First-principles data

Task: estimate the DFT-LDA result for Sc3C2Ge [No. 194].
Answer: near-Fermi-level density of states (DOS, window half-width ≈ 0.4 eV) 0.585 states/eV per atom